## W4Cr9 in R-3m, -1.6% biaxial strain in the (0001) plane
r2SCAN+rVV10 results
electronic DOS in a window of about ±0.4 eV centered on the Fermi energy: 1.002 states/eV per atom
E(ε) − E(0): 11.59 meV atom⁻¹
average in-plane normal stress (+ tensile, − compressive): -9.234 GPa

## Ga<sub>4</sub>InHgSe<sub>8</sub> in P-42m, -0.5% (001) biaxial strain
HSE results
electronic DOS in a window of about ±0.4 eV centered on the Fermi energy: 0.246 states/eV per atom